Computed values

crystal  space group  case  theory  remark  result
3C-silicon carbide  -  Ge_C, neutral  HSE06 (partly with r2SCAN force constants) + T-matrix and Boltzmann transport  the same calculation in r2SCAN missed its lab check; may not be converged in the phonon mesh; rough, as it's largely extrapolated to long waves  κ_ph (T = 300 K, n_def = 1 × 10²¹ cm⁻³) 87.5 W/(m·K)
wurtzite AlN  P63mc  Ba on Al's site, charge -1, no free-carrier scattering, 1e20 defects/cm³, averaged over directions  r2SCAN + T-matrix and Boltzmann transport  this method missed its lab check on dopants that give free carriers; the defect's scattering is probably a little low  κ_lat at 300 K with the defect modeled as a pure force-constant perturbation 134 W/(m·K)
α-alumina  R-3c  La_Al, neutral, La relaxed off the site, averaged over directions  PBEsol (partly with r2SCAN force constants) + T-matrix and Boltzmann transport  the same calculation in r2SCAN missed its lab check; may not be converged in the phonon mesh  k_L (300 K, defect conc. 1e17 cm⁻³) 36.4 W/(m·K); k_L (300 K, defect conc. 1e18 cm⁻³) 36.1 W/(m·K); κ_L at 300 K with 1 × 10¹⁹ defects/cm³ 33.9 W/(m·K); lattice thermal conductivity (LTC) with 1 × 10^20 defects/cm^3 at T = 300 K 24.6 W/(m·K); κ_ph (T = 300 K, n_def = 1 × 10²¹ cm⁻³) 10.9 W/(m·K)
β-silicon nitride  -  Mn_Si, charge -2, 5 unpaired electrons, no free-carrier scattering, 1e20 defects/cm³, averaged over directions  HSE06 (partly with r2SCAN force constants) + T-matrix and Boltzmann transport  the same calculation in r2SCAN missed its lab check on dopants that give free carriers; the defect's scattering is probably a little low; leaves out scattering by the defect's spin or reorientation; may not be converged in the phonon mesh; this method makes the pure crystal's conductivity far too high  κ_ph at 300 K for a 20 nm phonon-boundary scattering length 16.1 W/(m·K); κ_ph at 300 K for a 100 nm phonon-boundary scattering length 27.9 W/(m·K); κ_ph at 300 K for a 1000 nm phonon-boundary scattering length 44.9 W/(m·K)
zinc blende Ge0.5Si0.5  -  Mn_Si, ordered model, neutral, 3 unpaired electrons  r2SCAN + T-matrix and Boltzmann transport  this method missed its lab check; leaves out scattering by the defect's spin or reorientation; rough, as it's largely extrapolated to long waves; rough, as its electronic state depends on the k-points; the real, disordered material conducts heat much less well; sensitive to a small gap between the defect's levels  κ_ph (T = 300 K, n_def = 1 × 10²¹ cm⁻³) 8.70 W/(m·K)
diamond (carbon)  -  S_C, neutral, 1e20 defects/cm³  HSE06 (partly with r2SCAN force constants) + T-matrix and Boltzmann transport  the same calculation in r2SCAN missed its lab check; from a small supercell, whose images affect the defect strongly; the force constants are rough  κ_ph at 300 K for a 20 nm phonon-boundary scattering length 58.1 W/(m·K); κ_ph at 300 K for a 100 nm phonon-boundary scattering length 138 W/(m·K); κ_ph at 300 K for a 1000 nm phonon-boundary scattering length 243 W/(m·K)
MgO (magnesium oxide)  -  Ga_Mg, charge +1, no free-carrier scattering, 1e20 defects/cm³  PBEsol (partly with r2SCAN force constants) + T-matrix and Boltzmann transport  the same calculation in r2SCAN missed its lab check on dopants that give free carriers; the defect's scattering is probably a little low  κ_lat at 300 K with the defect modeled as a pure force-constant perturbation 50.9 W/(m·K)
bixbyite In2O3  Ia-3  interstitial Fe, charge +3, 5 unpaired electrons, no free-carrier scattering, 1e20 defects/cm³  r2SCAN + T-matrix and Boltzmann transport  this method missed its lab check on dopants that give free carriers; the defect's scattering is probably a little low; leaves out scattering by the defect's spin or reorientation  κ_ph at 300 K for a 20 nm phonon-boundary scattering length 2.84 W/(m·K); κ_ph at 300 K for a 100 nm phonon-boundary scattering length 3.78 W/(m·K); κ_ph at 300 K for a 1000 nm phonon-boundary scattering length 5.15 W/(m·K)